compound	space group	case	functional	remark	result
Ti3Mo2Al	P4/mmm	-	r2SCAN	-	volume 16 Å³ per atom
FeAg3F7	#65	sheared by +1.8% between the [100] and [001] axes	WC	-	magnetic moment 0.4 μB per atom
Mo3GaC2	#194	-	PBEsol	-	density of states within about 0.4 eV of the Fermi level 0.672 states/eV per atom
InNi5	#189	-	PBEsol	-	density 9.560 g/cm³; mean distance to the nearest neighbour 2.487 Å; lattice constant a 4.460 Å; lattice constant c 4.116 Å; mean distance from the In site to its 12 nearest neighbours 2.604 Å
PdSnF6	#166	-	PBEsol	doubtful: the cell is unstable against strain in DFT	elastic constant C11 44.95 GPa; elastic constant C12 80.66 GPa; elastic constant C13 54.15 GPa; elastic constant C33 150.3 GPa; elastic constant C44 22.84 GPa
ScAuSnS3	#63	-	PET-OMat-S (machine-learned potential)	-	formation energy -1.0 eV per atom
Be5Fe	#216	spin-polarized, FM	r2SCAN	-	formation energy 0.0 eV per atom
zirconium molybdate	#164	-	HSEsol	-	calculated smallest direct gap 4.618 eV